Computed values

A Zn atom (bonded to 4 O; 3.32 Å from the defect) at an O vacancy (charge 0; the missing O was bonded to 1 In and 3 Zn; nearest metals Zn at 1.6 Å, Zn at 2.1 Å, Zn at 2.3 Å, In at 2.6 Å and Zn at 3.3 Å) in a-InZnO (In:Zn = 1:5) was studied in LAK on r2SCAN geometries (remark: such values missed their lab check; a learned potential made the glass), where its ⁶⁷Zn C_Q equals 21.0 MHz. A Zn atom (bonded to 4 O; 3.06 Å from the defect) at interstitial H (charge -1; as H on metal; nearest metals Zn at 1.7 Å, Ga at 1.8 Å, Zn at 2.2 Å, Zn at 3.0 Å and Zn at 3.1 Å) in a-GaZnO (Ga:Zn = 1:5) was studied in DFT-r2SCAN (remark: such values missed their lab check; a learned potential made the glass; usually not the lowest form at this charge), where its ⁶⁷Zn C_Q equals 14.5 MHz and its quadrupolar asymmetry equals 0.81.